First-principles data

| formula | space group | case | functional | remark | result |
|---|---|---|---|---|---|
| FeLa<sub>2</sub>LiO<sub>6</sub> | R-3 | phosphorus replacing lithium, 1-in-4 replacement | r2SCAN | not the ground state; doubtful: the run may have ended in a false, metastable or unconverged electronic or spin state | substitution energy -2.38 eV |
| NiHf<sub>2</sub>Ge<sub>2</sub> | C2/m | (001)-oriented surface, d<sub>slab</sub> = 8.5 Å | r2SCAN | - | E<sub>vac</sub> − E<sub>F</sub> 3.91 eV |